SiO₂(101) (α-cristobalite, 4.9 single silanols/nm²), band of the O-H stretch of OH bonded to Si (one mode per cell) at the reacting site after the step O-H* + HfCp2Cl2 → O-Hf(C5H5)2Cl* + HCl, 1.6 nm² cell by PBEsol (remark: such values missed their lab check in r2SCAN+rVV10; the product may have lower forms) => harmonic wavenumber 3708 cm^-1